Q: What does r2SCAN with HSE06 band edges give for F vacancy in TmMoO4F (C2/m) (in the growth that favours it most) (remark: further charges may be stable)?
A: The formation energy with Fermi level at valence band top (charge +1) is -3.47 eV and the formation energy with Fermi level at valence band top (charge 0) is 0.09 eV.

Q: What does HSE06 give for a substitutional neodymium impurity at the thorium site in thorium nitride iodide (ThNI) (No. 129) (remark: 4f levels left out)?
A: The transition level above valence band (+3/-1) is 0.78 eV and the transition level below conduction band (+3/-1) is 2.94 eV.

Task: estimate the r2SCAN+rVV10 result for a (100)-oriented Ba4WN4Cl2 surface (No. 11) (terminated by a half-occupied layer of Ba over N).
Answer: computed gap at face 2.14 eV

Task: estimate the r2SCAN result for a neutral vacant oxygen site in silica (SiO2) (No. 122) (under oxygen-rich conditions).
Answer: defect formation energy 5.5 eV